Simulation summary

We ran vdW-DF-C09 on SrInP (P4/nmm, no. 129) and found that its density of states N(E) averaged over approximately EF ± 0.2 eV is 0.244 states/eV per atom.
When a Zr substitutional on Ti in Ti2NbZn3 (P4/mmm, no. 123) (1 in 8) is calculated with DFT (PBEsol), the density of states N(E) averaged over approximately EF ± 0.4 eV is 0.835 states/eV per atom.
When Ti17AlS18 (R3m) is calculated with r2SCAN meta-GGA, the density of states N(E) averaged over approximately EF ± 0.4 eV is 0.327 states/eV per atom.
When an As substitutional on P in ordered GaP0.5Sb0.5 (I-42d, no. 122) (1 in 10) is calculated with SCAN+rVV10 (remark: doubtful: it includes the strain energy of another functional's geometry), the energy of substitution is 0.11 eV.
When a neutral vacant Ru site in LiSr3Ru2O9 (P-3, no. 147) (45-atom cell, from the pure elements) is calculated with DFT (PBEsol), the energy of formation is 7.60 eV.
We ran DFT (PBEsol) on the (100) surface of Zn2AlNO2 (Cmc21) (4.7 Å film) and found that its surface energy γ is 0.95 J/m2.
We ran HSE06 hybrid DFT on WFe2Al (P4/mmm, no. 123) and found that its density of states N(E) averaged over approximately EF ± 0.4 eV is 0.414 states/eV per atom.
When Sc3Pd2Cu (P4/mmm, no. 123) is calculated with r2SCAN meta-GGA, the density of states N(E) averaged over approximately EF ± 0.2 eV is 0.621 states/eV per atom.
When the (110) surface of TiB (Pnma) (8.1 Å film) is calculated with MVS, the density of states N(E) averaged over approximately EF ± 0.2 eV is 0.512 states/eV per atom.
When the (001) surface of Mo3Pd2N (P4132) (10.2 Å film) is calculated with r2SCAN meta-GGA, the work function Φ is 4.31 eV.
When the (100) surface of Fe2RhAu (I4/mmm, no. 139) (3.8 Å film) is calculated with AM05, the density of states N(E) averaged over approximately EF ± 0.2 eV is 1.052 states/eV per atom, the spin polarization near the Fermi level is -48.76 % and the largest atomic spin magnetic moment is 3.008 μB.
We ran revTPSS on a neutral vacant Ta site in TaRhNi4 (F-43m, no. 216) (24-atom cell) and found that its density of states N(E) averaged over approximately EF ± 0.4 eV is 1.399 states/eV per atom, its spin polarization near the Fermi level is -21.95 %, its total spin moment per cell is 6.141 μB and its largest atomic spin magnetic moment is 0.349 μB.